First-principles data

Q: What does rev-vdW-DF2 on r2SCAN+rVV10 geometries give for the reaction Si-C + CH3OH → Si-OCH3 + H-C of one molecule with one Si-C bond in amorphous silicon oxycarbide with 9% C and no H (modelled as Si42C10O64) (at one 2.05 Å bond picked for a low transition state, with the attacked Si bonded to 2 O and 2 C, and the leaving C to 4 Si at angles of 100°, 101° and 113° to the bond) (remark: barely checked against measurements; the glass is a bond-switching model; probably about 0.2 eV too low, to judge by coupled cluster on molecules)?
A: The energy of the activated complex relative to the free gas and the bare glass is 0.30 eV and the reaction barrier measured from the molecule's most stable state beside the bond is 0.81 eV.

Q: What does PBE0-D3(BJ) on r2SCAN+rVV10 geometries give for the reaction Si-Si + HCl → Si-Cl + H-Si of one molecule with one Si-Si bond in amorphous SiOₓ with x = 1.75 (modelled as Si40O70) (at one 2.35 Å bond picked for a low transition state, with the attacked Si bonded to 3 O and 1 Si, and the leaving Si to 3 O and 1 Si at angles of 105°, 112° and 116° to the bond) (remark: barely checked against measurements; the glass is a bond-switching model; other bonds change too; probably about 0.2 eV too low, to judge by coupled cluster on molecules)?
A: The energy of the activated complex relative to the free gas and the bare glass is 1.10 eV and the reaction barrier measured from the molecule's most stable state beside the bond is 1.55 eV.

Task: estimate the PBE0-D3(BJ) on r2SCAN+rVV10 geometries result for the reaction Si-H + H2S → Si-SH + H2 of one molecule with one Si-H bond in hydrogenated amorphous silicon (a-Si:H) containing 10% hydrogen (H12Si108 supercell) (typical single bond, r = 1.5 Å, attacked Si (1 H, 3 Si), leaving H (1 Si)) (remark: barely checked against measurements; a learned potential made the glass; some cells of the glass have a lower form; probably about 0.2 eV too low, to judge by coupled cluster on molecules).
Answer: energy of the activated complex relative to the free gas and the bare glass 1.64 eV

Q: What does rev-vdW-DF2//r2SCAN+rVV10 give for the etch step *Sn + *OH + HBr(g) → *Sn-Br + H2O(g) (HBr turning OH into H2O) on hydroxylated rutile SnO2(110), with 4.7 terminal OH and 4.7 bridging OH per nm² (supercell cross-section 1.29 nm²) (remark: not checked against measurements; a higher saddle may lie on the way; a lower path may exist; sensitive to the slab's thickness; the saddle covers only a later part of the step)?
A: The energy of the transition state with respect to the infinitely separated reactants is -0.05 eV.

Q: What does r2SCAN on r2SCAN+rVV10 geometries give for the reaction Si-C + HBr → Si-Br + H-C of one molecule with one Si-C bond in organosilicate glass (SiCOH) with CH2 as a quarter of its bridges (modelled as Si32C16O48H32) (at one 1.87 Å bond picked for a low transition state, with the attacked Si bonded to 2 O and 2 C, and the leaving C to 2 H and 2 Si at angles of 108°, 108° and 120° to the bond) (remark: barely checked against measurements; the glass is a bond-switching model; probably about 0.2 eV too low, to judge by coupled cluster on molecules)?
A: The energy of the activated complex relative to the free gas and the bare glass is 1.26 eV and the reaction barrier measured from the molecule's most stable state beside the bond is 1.15 eV.

Task: estimate the r2SCAN+rVV10 result for the etch step (*Si)2SiI2 + I(g) → (*Si)SiI3 + *Si• (I• breaking the Si-Si back bond; once the site has reacted with 1 HI) on (111) surface of silicon with one H atop every top-layer Si atom (1.15 nm^2 surface supercell) (remark: this method missed its lab check on barriers; a barrierless path may exist; a lower path may exist; its electronic state is in doubt; semilocal DFT tends to lower or remove radicals' barriers; the path was followed in a higher electronic state; without the halogen atom's spin-orbit coupling).
Answer: ETS − E_separated reactants 0.09 eV

Task: estimate the r2SCAN on r2SCAN+rVV10 geometries result for the reaction Si-O + H2 → Si-H + H-O of one molecule with one Si-O bond in ordinary-density a-SiO2 constructed with a bond-switching algorithm (mean value for 3 representative bonds) (remark: barely checked against measurements; the glass is a bond-switching model; probably about 0.2 eV too low, to judge by coupled cluster on molecules).
Answer: energy of the activated complex relative to the free gas and the bare glass 2.78 eV and reaction barrier measured from the molecule's most stable state beside the bond 2.71 eV

Task: estimate the HSE06-D3(BJ)//r2SCAN+rVV10 result for the etch step I(g) → I (on its neighbour Ge), with the surface's Ge-Ge (the named bond) parted, and Ge-H formed (the first reaction of I• near the Ge-Ge dimer bond of (*Ge)2(*GeH)GeI) on Ge(100)-(2×1), with one H on each dimer atom (1.28 nm² cell) (remark: this method missed its lab check on barriers; a barrierless path may exist; another bond may react more easily; semilocal DFT tends to lower or remove radicals' barriers; without the halogen atom's spin-orbit coupling).
Answer: ETS − E_separated reactants -0.79 eV

Task: estimate the r2SCAN on r2SCAN+rVV10 geometries result for the reaction Al-O + H2 → Al-H + H-O of one molecule with one Al-O bond in a-Al2SiO5 (minimum from a search over such bonds) (remark: barely checked against measurements; a learned potential made the glass; probably about 0.2 eV too low, to judge by coupled cluster on molecules; the search is unsure in glasses with a metal).
Answer: energy of the activated complex relative to the free gas and the bare glass 0.74 eV

Task: estimate the PBE0-D3(BJ) on r2SCAN+rVV10 geometries result for the reaction Si-N + H2 → Si-H + H-N of one molecule with one Si-N bond in a-Hf2Si2O5N2 (at one Si–N bond (1.71 Å) chosen for its low-lying transition state, where the attacked Si has 2 O and 2 N neighbors and the leaving N has 1 Si and 3 Hf, at 84°, 123° and 134° to the bond) (remark: barely checked against measurements; a learned potential made the glass; other bonds change too; probably about 0.2 eV too low, to judge by coupled cluster on molecules; the search is unsure in glasses with a metal; the attacked bond doesn't fully break; a higher saddle may lie on the way).
Answer: energy of the activated complex relative to the free gas and the bare glass 1.24 eV and reaction barrier measured from the molecule's most stable state beside the bond 1.22 eV

Q: What does r2SCAN on r2SCAN+rVV10 geometries give for the reaction Si-O + CH3OH → Si-OCH3 + H-O of one molecule with one Si-O bond in amorphous Si2N2O (at one 1.64 Å bond picked as typical, with the attacked Si bonded to 1 O and 3 N, and the leaving O to 2 Si at an angle of 128° to the bond) (remark: barely checked against measurements; a learned potential made the glass; probably about 0.2 eV too low, to judge by coupled cluster on molecules; the attacked bond doesn't fully break)?
A: The energy of the activated complex relative to the free gas and the bare glass is 3.86 eV.

Q: What does PBE0-D3(BJ) on r2SCAN+rVV10 geometries give for the reaction P=O + H2 → P(H)-OH of one molecule with one P=O bond in amorphous phosphosilicate with a 1:8 phosphorus-to-silicon atom ratio (represented by Si32P4O74) (at an individual P=O group chosen for a low-lying transition state, bond distance 1.45 Å, target P bearing 4 O, the group's O linked to 1 P) (remark: barely checked against measurements; the glass is a bond-switching model; other bonds change too; probably about 0.2 eV too low, to judge by coupled cluster on molecules; the highest of 2 saddles; a higher saddle may lie on the way)?
A: The energy of the activated complex relative to the free gas and the bare glass is 1.62 eV and the reaction barrier measured from the molecule's most stable state beside the bond is 1.48 eV.

Q: What does rev-vdW-DF2 on r2SCAN+rVV10 geometries give for the reaction Nb-O + H2 → Nb-H + H-O of one molecule with one Nb-O bond in a-Nb2O5 (attack at Nb 5-fold coordinated by O, leaving O 2-fold coordinated by Nb with a 99° bond angle, one 1.88 Å bond chosen for low TS and product energies) (remark: barely checked against measurements; a learned potential made the glass; probably about 0.2 eV too low, to judge by coupled cluster on molecules; the search is unsure in glasses with a metal; reducing the cations instead may be far more favourable; the attacked bond doesn't fully break)?
A: The energy of the activated complex relative to the free gas and the bare glass is 1.06 eV and the reaction barrier measured from the molecule's most stable state beside the bond is 0.48 eV.

Q: What does r2SCAN on r2SCAN+rVV10 geometries give for the reaction Si-N + HCl → Si-Cl + H-N of one molecule with one Si-N bond in hydrogenated a-SiCN containing 21 atom % H (Si46N32C26H28 supercell) (minimum from a search over such bonds) (remark: barely checked against measurements; the glass is a bond-switching model; this glass's gap and easiest reactions may be those of defects; probably about 0.2 eV too low, to judge by coupled cluster on molecules; the molecule may have easier ways to react; the attacked bond doesn't fully break)?
A: The energy of the activated complex relative to the free gas and the bare glass is -0.11 eV.

Task: estimate the PBE0-D3(BJ) on r2SCAN+rVV10 geometries result for the reaction Si-CH3 + CH3OH → Si-OCH3 + CH4 of one molecule with one Si-CH3 bond in porous OSG low-k dielectric (SiCOH) with Si:CH3 = 3:2 (represented by Si27C18O45H54) (mean value for 3 representative bonds) (remark: barely checked against measurements; the glass is a bond-switching model; probably about 0.2 eV too low, to judge by coupled cluster on molecules).
Answer: energy of the activated complex relative to the free gas and the bare glass 1.77 eV and reaction barrier measured from the molecule's most stable state beside the bond 2.26 eV

Q: What does r2SCAN+rVV10 give for the reaction Si-O + H2S → Si-SH + H-O of one molecule with one Si-O bond in amorphous SiOCN with 11% H (modelled as Si40O40N18C10H14) (at one 1.63 Å bond picked for a low transition state, with the attacked Si bonded to 4 O, and the leaving O to 2 Si at an angle of 156° to the bond) (remark: barely checked against measurements; the glass is a bond-switching model; probably about 0.2 eV too low, to judge by coupled cluster on molecules)?
A: The energy of the activated complex relative to the free gas and the bare glass is 0.98 eV and the reaction barrier measured from the molecule's most stable state beside the bond is 1.54 eV.

Q: What does r2SCAN on r2SCAN+rVV10 geometries give for the reaction Ge-Se + H2O → Ge-OH + H-Se of one molecule with one Ge-Se bond in a-GeSe2 (minimum from a search over such bonds) (remark: barely checked against measurements; a learned potential made the glass; probably about 0.2 eV too low, to judge by coupled cluster on molecules)?
A: The energy of the activated complex relative to the free gas and the bare glass is 0.41 eV.

Task: estimate the r2SCAN+rVV10 result for the reaction Si-H + NH3 → Si-NH2 + H2 of one molecule with one Si-H bond in amorphous silicon nitride with excess silicon and 13 at.% incorporated H (SiN:H, simulated as Si52N56H16) (at one Si–H bond of length 1.49 Å chosen for a low saddle-point energy, with nearest neighbours 2 H and 2 N for the attacked atom and 1 Si for the leaving atom) (remark: barely checked against measurements; the glass is a bond-switching model; other bonds change too; probably about 0.2 eV too low, to judge by coupled cluster on molecules).
Answer: energy of the activated complex relative to the free gas and the bare glass 0.73 eV and reaction barrier measured from the molecule's most stable state beside the bond 1.00 eV

Q: What does r2SCAN+rVV10 give for the reaction Ge-Ge + H2S → Ge-SH + H-Ge of one molecule with one Ge-Ge bond in a-GeSe (selected typical bond: 2.72 Å, target Ge coordination: 2 Se and 1 Ge, leaving Ge coordination: 2 Se and 2 Ge, angles to the bond at the leaving atom: 114°, 115°, 127°) (remark: barely checked against measurements; a learned potential made the glass; probably about 0.2 eV too low, to judge by coupled cluster on molecules; includes a lasting rearrangement of the glass)?
A: The energy of the activated complex relative to the free gas and the bare glass is 1.21 eV.